## MoO(OH)* → MoO$_{2}$* + H* on the Si-terminated (10$\bar{1}$1) surface of hexagonal MoSi$_{2}$
optB88-vdW//rev-vdW-DF2 results
remark: this method puts whole depositions too far uphill
reaction energy relative to isolated adsorbed species, without coadsorbate interactions: -0.44 eV